Simulation summary

formula; system; theory; remark; forward barrier from the adsorbed state [eV]; ΔE_TS vs. isolated reactants [eV]; reverse barrier height measured from the adsorbed product state [eV]
(10-10) face of AlN with one F adsorbed on each topmost Al site and one H on each topmost N site; etch step *Al + *NH + HCl(g) + H2O(g) → *Al-Cl + *NH-H + H2O(g) (HCl splitting its H-Cl bond over Al and NH, with H2O as the proton's relay), computational cell spanning 0.93 nm² in the surface plane; RPBE//r2SCAN+rVV10; not checked against measurements; 2.60; 2.39; 0.27